Calculated properties

tetragonal ZnZr8N4 (I4/m), gallium in an interstitial position (Ga_i)
functional: r2SCAN meta-GGA
remark: with one Zn atom pushed out of its site
V(host + one Ga atom) − V(host): 17.6 Å³

triclinic Ni2Pt3 (P-1), gallium in an interstitial position (Ga_i)
functional: r2SCAN meta-GGA
remark: with one Ni atom pushed out of its site
V(host + one Ga atom) − V(host): 18.1 Å³